r²SCAN gives diffusion of B along the coincidence interface between Rh(111) and N-terminated TiN(111) (domain-matched at 16:13 surface unit cells, 13.9° twist, TiN carrying strains of -0.4% and -0.4%) (remark: this method missed its lab check; an idealized interface) an energy of substitutional B above the most favourable B configuration there of 0.28 eV and an energy of the B interstitial relative to the lowest-energy B configuration there of 0.00 eV.